Simulation summary

When Ga2PSb (P-4m2) (P-4m2 order with 17% unlike pairs) is calculated with r²SCAN, the total energy with respect to the P-4m2 configuration with 33% unlike-atom pairs is -4.497 meV atom⁻¹.